Calculated properties

Ba2MgF6 (space group I4/mmm, no. 139) (+1.5% biaxial strain in (001), no Poisson relaxation) was studied in PBEsol+D3, where its calculated band gap equals 6.75 eV. Within PET-MAD-S 1.6 (machine-learned potential), ordered In0.2Ga0.2Al0.6P (space group R3m, no. 160) is found to have an energy of formation of -0.60 eV per atom. Within PBEsol, Sc2AsPSe6Te2 (space group P1, no. 1) is found to have a hole mass (harmonic mean over directions) of 0.530 m_e, a shear modulus (Hill average) of 13.75 GPa, a Young's modulus (Hill average) of 33.13 GPa, a Poisson's ratio (Hill average) of 0.204 and a longitudinal speed of sound in a polycrystal of 2.793 km/s. ordered Cs0.5Rb0.5CdP (space group P4mm, no. 99) was studied in evGW0@PBEsol, where its calculated band gap equals 1.09 eV. K3Na2AgTe3 (space group Amm2, no. 38) was studied in HSE06 (remark: doubtful: the cell and its end members may not have kept one structure), where its energy of mixing from KNaTe and KAgTe in the P-62m structure equals -0.228 meV/atom. BaSi6N8O (space group Imm2) (-2.4% biaxial strain in the (001) plane) was studied in r²SCAN, where its volume equals 11.5 Å³ per atom. TiTaCd2 (space group P4/mmm, no. 123) was studied in HSE06 (remark: doubtful: the cell isn't fully relaxed; without LO-TO splitting), where its top optical phonon equals 216 cm⁻¹. Within PBEsol, InGeSb (space group P213, no. 198) is found to have a density of states within about 0.4 eV of the Fermi level of 0.542 states/eV per atom.